Task: estimate the r2SCAN on HSE06 geometries result for Cr_{B} in zinc-blende BN (charge 0, spin 3/2, about C2v symmetry, nucleus: B with 4 N at 1.49 to 1.58 Å, 2.64 Å from the atom with the most spin, mean of 2 alike).
Answer: quadrupole coupling eQVzz/h of ¹¹B 0.35 MHz and net spin on the atom (in its Voronoi cell) 0.017 electrons